compound; symmetry; method; elastic constant (C11) [GPa]; elastic constant (C12) [GPa]; elastic constant (C13) [GPa]; elastic constant (C22) [GPa]; elastic constant (C23) [GPa]; elastic constant (C33) [GPa]
NiHf₂P; P2₁/m, #11; DFT (r2SCAN); 334; 115; 101; 301; 128; 270